Simulation summary

LAK on r2SCAN geometries gives an O atom (bonded to 2 In and 1 Zn; to 2 In and 2 Zn without the defect; 3.00 Å from the defect) at interstitial H (charge -1; as H on metal; nearest metals In at 1.7 Å, Ga at 2.9 Å, In at 2.9 Å, Ga at 3.4 Å and Ga at 3.5 Å) in low-density a-InGaZnO4 (ρ = 5.53 g/cm³) (remark: such values missed their lab check; a learned potential made the glass; usually not the lowest form at this charge; includes a lasting rearrangement of the glass) a quadrupole coupling C_Q of ¹⁷O of 4.65 MHz.